{"formula": "amorphous InGaZnO4 (a-InGaZnO4)", "case": "In atom (bonded to 5 O at 2.01 to 2.18 Å), quenched structure 1, no defects", "xc": "LAK on r2SCAN geometries", "remark": "such values missed their lab check, which had only other elements; a learned potential made the glass", "¹¹⁵In quadrupole coupling C_Q (eQV_zz/h) [MHz]": -186}
{"formula": "In-Ga-Zn oxide (amorphous, 3:1:2 metal atomic ratio)", "case": "In atom (bonded to 5 O at 2.07 to 2.23 Å) (the lower in coupling of 2 such), quenched structure 2, no defects", "xc": "DFT (r2SCAN)", "remark": "such values missed their lab check, which had only other elements; a learned potential made the glass", "¹¹⁵In quadrupole coupling C_Q (eQV_zz/h) [MHz]": -246, "quadrupolar asymmetry parameter η_Q": 0.71}